Within HSE06-D3(BJ)//r2SCAN+rVV10 with a ωB97M-V cluster correction, the etch step (*O)2SiF2 + COF2(g) → (*O)SiF3 + *OCOF (COF2 breaking the Si-O back bond; once the site has reacted with 1 HF) on amorphous SiO2 with 4.1 OH per nm² (at the Si that starts bonded to F at 1.57, F at 1.58, O at 1.59 and O at 1.61 Å, whose 1.61 Å bond breaks, 1.45 nm² cell) (remark: r2SCAN+rVV10 missed its lab check on barriers; one patch of a glass that a learned potential made; one site of one small amorphous model; the surface is metastable, as it has a lower form) is found to have an E$_{act}$ (adsorbed reactants → TS) of 2.04 eV, an E(TS) − E(separated reactants) of 1.52 eV and a reverse activation barrier of 2.05 eV.
Within rev-vdW-DF2//r2SCAN+rVV10, the reaction SiH4(g) + Cl* → SiH3* + HCl(g) (exchange with a surface group; the two bonds swap partners) at a surface Si atom on Cl-passivated Si(110) (slab model with a 1.25 nm² lateral cell) (remark: not checked against measurements; includes the strain of a crowded layer) is found to have a barrier height referenced to the adsorbed state of 3.38 eV, an apparent activation energy (TS relative to the separated reactants) of 3.22 eV, a reverse barrier height with respect to the products in their adsorbed state of 2.81 eV and an energetic span of the reaction path, desorption included (largest rise from any state to a later one) of 3.38 eV.